{"compound": "KBa₂NpS₅", "space_group": "Immm", "method": "r2SCAN+rVV10 shifted to the HSE06 gap", "refractive index at long wavelengths": 2.33, "electronic permittivity": 5.44, "refractive index at 589 nm": 2.56, "birefringence at long wavelengths": 0.123, "birefringence at 589 nm": 0.492, "onset of direct absorption at 1 per μm [eV]": 1.68}
{"compound": "Zr₂Zn₃Al", "space_group": "P6₃/mmc", "method": "DFT-r2SCAN", "resistivity times mean free path along worst axis [×10⁻¹⁶ Ω m²]": 45.8}
{"compound": "Na₃PuO₄(O₂)", "space_group": "P2₁/c", "method": "DFT-r2SCAN", "volume [Å³/atom]": 14}
{"compound": "InICl₂", "space_group": "P-1", "method": "r2SCAN+rVV10", "energy above hull [meV/atom]": 9, "cohesive energy [eV/atom]": 2.85, "density [g/cm³]": 4.11, "formation energy with spin-orbit coupling [eV/atom]": -1.165}